Computed values

Q: What does DFT-PBEsol give for vanadium-site Mo (site 4 of 4) in Ba8V7O22 in R-3m (1 out of 7)?
A: The electronic DOS in a window of about ±0.4 eV centered on the Fermi energy is 0.413 states/eV per atom, the degree of spin polarisation around EF is 46.50 %, the total spin magnetic moment of the cell is 5.999 μB and the largest single-site spin moment (m_max) is 1.419 μB.

Task: estimate the DFT-HSE06 result for rutile SnO2 in P4_2/mnm.
Answer: unit-cell parameter a 4.755 Å, c-axis lattice parameter 3.188 Å, volumetric mass density 6.942 g/cc, average nearest-neighbour interatomic distance 2.059 Å and smallest interatomic separation 2.059 Å
Experiment gives SnO2 (P42/mnm) a = 4.747, c = 3.191 Å (tetragonal) and a density of 7 g/cm³ (288 to 298 K).

Q: What does HSEsol give for a (100)-oriented slab of CaSn4Se6 (~9 Å thick, indexed on the ordered crystal's axes)?
A: The computed bandgap is 0.0 eV.

Q: What does DFT-r2SCAN give for ZrRe2 in P63/mmc?
A: The volumetric mass density is 14.80 g/cc, the average nearest-neighbour interatomic distance is 2.747 Å, the unit-cell parameter a is 5.272 Å, the c-axis lattice parameter is 8.646 Å and the mean separation ⟨d⟩ between zirconium and its 16 closest neighbors is 3.126 Å.
In experiments on it, a = 5.27, c = 8.635 Å (MgZn2 type (C14)).

Task: estimate the HSEsol result for RbInPo (001) in Cmcm (film 5.5 angstroms in thickness) (remark: doubtful: this k-mesh is coarse for a metal).
Answer: IP 3.7 eV

Q: What does DFT-HSE06 give for Co-site Ni in Sc2CoAl3 in P6_3/mmc (with 16.7% nickel)?
A: The electronic DOS in a window of about ±0.4 eV centered on the Fermi energy is 0.423 states/eV per atom.

Task: estimate the rev-vdW-DF2 result for Mg-site Ca (next to 3 Ag, 4 Au, 6 Mg and 1 Rh) in Mg4RhAu2Ag in R-3m (1 out of 16) (remark: doubtful: it includes the strain energy of another functional's geometry).
Answer: substitution energy 0.3 eV

Q: What does r2SCAN+D3(BJ) give for Ta5Se2 in I4/mmm?
A: The V/N is 19 A^3/atom.

Task: estimate the DFT-HSE06 result for MnP-type NiSi (001) (film 5.5 angstroms in thickness).
Answer: electronic DOS in a window of about ±0.2 eV centered on the Fermi energy 0.377 states/eV per atom

Q: What does DFT-HSE06 give for the (110) surface of Ba3Ag4Sn2 in C2/m (8.9 Å film)?
A: The computed bandgap is 0.0 eV.

Task: estimate the PET-OMat-S (machine-learned potential) result for Ta2CoAl3 in P6_3/mmc (remark: without LO-TO splitting).
Answer: highest Γ-point phonon frequency 522 cm-1

Q: What does DFT-HSE06 give for As-site P (site 3 of 4) in In2Ga2Al3As7 in Cm (1 out of 14) (remark: doubtful: it includes the strain energy of another functional's geometry)?
A: The substitution energy is -0.1 eV.

Task: estimate the r2SCAN+D3(BJ)-ATM result for tetragonal scheelite BiVO4 (101) (film 9.3 angstroms in thickness).
Answer: electron affinity 3.5 eV

Task: estimate the OFR2 result for Al-site Hg in Mg4AlSn in P4/mmm (1 out of 4).
Answer: substitution energy -0.8 eV

Q: What does PET-OMat-S (machine-learned potential) give for TaW3Si8 in C2/m?
A: The formation enthalpy is -0.3 eV per atom.

Q: What does DFT-HSE06 give for HfTa2Mn3 (110) in P4/mmm (film 4.3 angstroms in thickness)?
A: The electronic DOS in a window of about ±0.2 eV centered on the Fermi energy is 0.481 states/eV per atom, the degree of spin polarisation around EF is -28.57 % and the largest single-site spin moment (m_max) is 3.529 μB.

Q: What does HSE12s give for Cu2O (100) in Cmcm (film 11.0 angstroms in thickness)?
A: The IP is 6.3 eV.
When Cu2O (Pn-3m) is measured, the ionisation energy is 5.4 eV.

Task: estimate the PET-OMat-S (machine-learned potential) result for a neutral Zn vacancy defect in Pt5Pd2Zn in C2/m (32-atom cell, chemical potentials of the pure elements).
Answer: formation energy 1.9 eV

Task: estimate the DFT-r2SCAN result for RhNi4 (100) in I4/m (film 8.4 angstroms in thickness).
Answer: electronic DOS in a window of about ±0.2 eV centered on the Fermi energy 1.076 states/eV per atom, degree of spin polarisation around EF -71.46 % and largest single-site spin moment (m_max) 0.970 μB

Q: What does r2SCAN-L give for Sr2HfAlO6 in Fm-3m?
A: The electronic DOS in a window of about ±0.4 eV centered on the Fermi energy is 0.497 states/eV per atom.

Q: What does r2SCAN+SOC give for Rh2Pt3 (110) in I4/mmm (film 5.8 angstroms in thickness)?
A: The electronic DOS in a window of about ±0.2 eV centered on the Fermi energy is 1.601 states/eV per atom.

Q: What does BEEF-vdW give for SrMgAg2Zn2 (11-20) in P-3m1 (film 9.0 angstroms in thickness)?
A: The WF is 3.8 eV.

Q: What does DFT-PBEsol give for BaCu4As2 in R-3m?
A: The electronic DOS in a window of about ±0.2 eV centered on the Fermi energy is 0.291 states/eV per atom.

Task: estimate the DFT-PBEsol result for ScMn2Al5 in I4/mmm.
Answer: frequency of the lowest Γ-point optical mode (negative values denote imaginary frequencies) 172.5 cm-1

Q: What does DFT-r2SCAN give for the (11-20) surface of SrRu2O6 in P-31m (7.9 Å film)?
A: The average nearest-neighbour interatomic distance is 1.912 Å, the z_max − z_min of the slab's atomic positions is 7.296 Å and the smallest interatomic separation is 1.713 Å.

Task: estimate the N12 result for ZrTiPd2Cu2In2 in P-4m2.
Answer: electronic DOS in a window of about ±0.4 eV centered on the Fermi energy 0.478 states/eV per atom

Task: estimate the DFT-r2SCAN result for Sr4Al2Ge2AsP in Pm.
Answer: V/N 29 A^3/atom

Q: What does TPSS give for a neutral Ni-on-Pd antisite in PdNi2S4 in I41/amd (28-atom cell, from the pure elements) (remark: doubtful: it includes the strain energy of another functional's geometry)?
A: The formation energy is -0.4 eV.

Task: estimate the r2SCAN+D3(BJ) result for YHBrI in P6_3mc.
Answer: V/N 24 A^3/atom

Q: What does DFT-PBEsol give for the neutral O interstitial in TiW2 in I4/mmm (supercell of 27 atoms, under tungsten-rich conditions)?
A: The formation energy is -2.1 eV.

Q: What does DFT-PBEsol give for Ta4TiC5 (010) in Immm (film 6.6 angstroms in thickness)?
A: The specific surface energy is 1.8 J/m².

Q: What does DFT-r2SCAN give for ZrTiPt2Si2 in R3m?
A: The CBM effective mass is 0.48 m_e.